The neutral N vacancy (V<sub>N</sub>) (next to 2 Al and 2 Ga) in monoclinic Al<sub>2</sub>Ga<sub>3</sub>ScN<sub>6</sub> (space group Cm) (supercell of 36 atoms) was studied in r2SCAN (remark: doubtful: the moment doesn't fit the electron count, so bands are partly filled on this k-mesh), where its total magnetization of the cell equals 0.553 μ_B and its largest on-site spin moment equals 0.101 μ_B.

Within PBE, the Ge_Al defect in a sheet of AlCl3 (25% Ge) is found to have a total magnetization of the cell of 1 μ_B and a largest on-site spin moment of 0.238 μ_B.

Within PBE, the neutral Al vacancy (V<sub>Al</sub>) in tetragonal ordered Ga<sub>0.2</sub>Al<sub>0.8</sub>P (space group I-4) (supercell of 30 atoms) is found to have a total magnetization of the cell of 2.998 μ_B and a largest on-site spin moment of 0.255 μ_B.

Within LDA, a neutral Si vacancy (site 1 of 3) in open-framework Si (Si24) (space group Cmcm) (36-atom cell) (remark: doubtful: the moment doesn't fit the electron count, so bands are partly filled on this k-mesh) is found to have a total magnetization of the cell of 0.683 μ_B and a largest on-site spin moment of 0.433 μ_B.